DFT results

Crystal & Symmetry & Theory & E_f [eV/atom] \\
\hline
ordered Ba0.375Sr0.625S & Amm2 & HSE & -2.19 \\